formula; space group; case; theory; remark; result
clean RuAl(110) surface; -; "surface Al atom (bonded to 6 Ru and 2 Al, and to C and Pt of the adsorbate; 0.2 Å above the adsorbate-free surface's top heavy atom) beside intact adsorbed Pt(MeCp)Me3, surface concentration Γ = 1.00 nm⁻²"; r2SCAN ΔSCF on r2SCAN+rVV10 geometries; "its lab check passed, but had no case like this; partly dissociated, with a bond stretched by over 18%; at best metastable, as a reacted form is lower"; "XPS chemical shift of Al 2p3/2 from the substrate component 0.87 eV; initial-state component of the Al 2p3/2 binding energy shift with respect to the substrate line 0.94 eV; ΔBE_final(Al 2p3/2) vs. substrate peak -0.07 eV"
a-SiO2 functionalized with OH at 4.1 groups/nm²; -; "C atom (in C5H5Zr; bonded to H, 2 C and Zr; one of 5 alike) of the adsorbed product of the step O-H* + (O)2Zr(C5H5)(NMe2)* → (O)3Zr(C5H5)* + HNMe2 (earlier: ZrCp(NMe2)3 binds at O-H and loses NMe2 as HNMe2, then the grafted group loses NMe2 as HNMe2 to another O-H), surface concentration Γ = 0.69 nm⁻²"; r2SCAN on r2SCAN+rVV10 geometries; "one small patch, and a learned potential made the glass; the surface is metastable, as it has a lower form; the product may have lower forms"; "C Bader charge (ground state) -0.18 e; Bader charge on C in the core-hole state, including the charge of the hole -1.28 e; Bader electrons gained by the adsorbate upon core-hole creation (overestimates the charge transfer) 0.20; spread of the C 1s initial-state shifts across like atoms (highest minus lowest) 0.11 eV"
Y at the coincidence interface of Mo(001) with TiN(001); -; one solute atom per 0.79 nm², matched at 8:9 surface cells, rotated by 45°, TiN strained by -0.7% and -0.7%; r2SCAN; "this method missed its lab check; an idealized interface, with no sites tried inside the TiN; may not be fully relaxed"; "free-surface minus interface segregation energy per solute atom (Rice-Wang, negative = embrittling), with the solute on the TiN fracture surface 2.57 eV; areal change in work of separation caused by the solute (negative if embrittling), solute on the TiN fracture surface 0.52 J m-2"
amorphous phase of In-Ga-Zn-O with 5:1:3 cation stoichiometry; -; "H atom (neighbours In at 1.80 Å (which has 4 O), In at 1.99 Å (5 O); nearest O at 2.65 and 2.69 Å) at an O vacancy holding two H (charge 0; as two H on metals; the missing O was bonded to 2 In, 1 Ga and 1 Zn; nearest metals Zn at 2.1 Å, Ga at 2.1 Å, In at 2.2 Å, In at 2.3 Å and In at 3.4 Å)"; r2SCAN; "such values missed their lab check, which had only other elements; a learned potential made the glass"; "C_Q(²H) 0.075 MHz; quadrupole asymmetry parameter η 0.07"
free-standing α-Ga2O3(10-10) thin film (corundum, R-3c, 13 cation layers); -; indices in the a, b, c = 5.0, 5.0, 13.4 Å setting, adsorbate-free; r2SCAN+rVV10; not checked against measurements; "cation interlayer distance d_1,2, counted from the surface and averaged over the two sides of the slab 1.034 Å; cation interlayer distance d_2,3, counted from the surface and averaged over the two sides of the slab 1.665 Å; cation interlayer distance d_3,4, counted from the surface and averaged over the two sides of the slab 1.353 Å; cation interlayer distance d_4,5, counted from the surface and averaged over the two sides of the slab 1.479 Å; cation interlayer distance d_5,6, counted from the surface and averaged over the two sides of the slab 1.418 Å; cation interlayer distance d_6,7, counted from the surface and averaged over the two sides of the slab 1.446 Å"
gaseous Co(OH)2; -; name: dihydroxocobalt; binary-encounter-Bethe (BEB) theory on G0W0 levels//ωB97X-D3(BJ); not checked against measurements; "total electron impact ionisation cross-section at 10 eV 0.00311 Å²; total electron impact ionisation cross-section at 12 eV 0.163 Å²; total electron impact ionisation cross-section at 15 eV 0.983 Å²; total electron impact ionisation cross-section at 20 eV 2.48 Å²; total electron impact ionisation cross-section at 30 eV 4.65 Å²; total electron impact ionisation cross-section at 50 eV 6.81 Å²"
C; Fd-3m; Ti on C's site, net spin 1 μB at charge +1 and 0 μB at charge 0; HISS; such values missed their lab check; luminescence band width at 0 K for capture of an electron by the defect with charge +1 0.38 eV
single Nb atom adsorbed at an A-type, square-microfaceted step of Ir(111); -; -; transition-state theory on r2SCAN+rVV10; this method missed its lab check on barriers; "terrace hopping rate per path at 25 °C 7500 s⁻¹; terrace hopping rate per path at 100 °C 410000 s⁻¹; terrace hopping rate per path at 250 °C 3.9e+07 s⁻¹; terrace hopping rate per path at 400 °C 4.8e+08 s⁻¹"
amorphous LaAlO3; -; reaction Al-O + NH3 → Al-NH2 + H-O of one molecule with one Al-O bond, at one 1.78 Å bond picked for a low transition state and for a low product, with the attacked Al bonded to 4 O, and the leaving O to 3 Al and 1 La at angles of 91°, 92° and 175° to the bond, with the molecule beside it, before it reacts; r2SCAN+rVV10; a learned potential made the glass; "Bader charge on the attacked Al atom 2.49 e; q_Bader(leaving O) -1.64 e; net Bader charge on the reacting molecule's N -1.47 e; Bader charge on the transferred H atom 0.48 e"
titanium silicocarbide; No. 194; germanium diffusion by exchange with a vacancy, occupying the Si lattice site, associated with a missing Si atom; r2SCAN; "this method missed its lab check; diffusion in real samples may be far faster"; equilibrium-vacancy diffusion activation energy with μ_Si set to bulk Si 2.70 eV
MgF2 (110) surface; -; ligand transfer F* + HBr → Br* + HF, which hands Br to a top Mg atom (originally bonded to 5 F), 1.58 nm² slab cell; r2SCAN+rVV10; -; zero-point energy contribution to the adsorption energy prior to reaction 0.04 eV
hydroxylated anatase TiO2 (001) facet with 4.7 singly coordinated OH groups per nm²; -; "surface O atom (bonded to 2 Ti, and to Hf of the adsorbate; 0.9 Å below the adsorbate-free surface's top heavy atom) beside intact adsorbed HfI4, surface concentration Γ = 0.78 nm⁻²"; r2SCAN+rVV10; the real surface's full reconstruction is left out; "shortest O–Ti bond length 1.93 Å; largest bonded O–Ti distance 2.10 Å; length of the O-Hf bond to the adsorbed species 2.08 Å"
amorphous InGaZnO4; -; "O atom (bonded to 2 In and 1 Zn; 3.52 Å from the defect) at an O vacancy with one H 3.5 Å away (charge -1; as H on metal; the missing O was bonded to 3 In and 1 Zn; the metals nearest to the vacant site are Zn at 1.5 Å, Zn at 1.7 Å, Zn at 1.8 Å, Zn at 2.4 Å and Zn at 3.2 Å)"; r2SCAN; "such values missed their lab check; a learned potential made the glass; metals trap two of the electrons, and in HSE06 such forms are almost never as stable as charge +1; includes a lasting rearrangement of the glass"; "C_Q(¹⁷O) 4.72 MHz; quadrupole asymmetry parameter η 0.62"
wet-chemical oxidation of the Si-C bond in a SiOCH low-k dielectric (Si(OH)2F-CH3 cluster) by aqueous H2O2; -; 3 extra explicit H2O, [etchant] = 1 M, multistep oxidation pathway; r2SCAN-D4/SMD//B3LYP-D4; this method missed its lab check; "Gibbs free energy barrier at 25 °C (largest rise from the reactants or any preceding minimum) 105.0 kJ mol⁻¹; log10 of the pseudo-first-order Eyring rate constant per bond in s⁻¹ at 25 °C and 1 mol/L etchant -5.6"
α-quartz GeO2; P3121; Al on Ge's site next to Al on Ge's site, in its lowest form at each charge; HSE06; "the pair may not be bound; not checked against measurements"; "ΔE_form at ε_vol = -1.5% (hydrostatic), q = -2, E_F at VBM 22 meV; ΔE_form at ε_vol = +1.5% (hydrostatic), q = -2, E_F at VBM -28 meV; strain-induced shift in formation energy under -2% in-plane biaxial strain on (001), q = -2, E_F = E_VBM 36 meV; strain-induced shift in formation energy under +2% in-plane biaxial strain on (001), q = -2, E_F = E_VBM -107 meV; E_form(ε = -1%) − E_form(ε = 0), uniaxial σ ∥ [100], q = -2, E_F = E_V, lowest-energy orientation 12 meV; E_form(ε = +1%) − E_form(ε = 0), uniaxial σ ∥ [100], q = -2, E_F = E_V, lowest-energy orientation -24 meV"
Si–N bond cleavage in Si(CH2SiH3)(OH)2-NHSiH3 (SiCN cluster model) by HF with H3PO4 in aqueous solution; -; 1 M pre-complexed etchant, +3 explicit H2O, associative route; r2SCAN-D4/SMD//B3LYP-D4; "this method missed its lab check; ωB97M-V's Si-N barriers are far below those from measured etch rates"; "Gibbs free energy barrier at 25 °C (largest rise from the reactants or any preceding minimum) 38.8 kJ mol⁻¹; log10 of the Eyring rate constant per bond (s⁻¹) at 25 °C and 1 M preassociated etchant 6.0"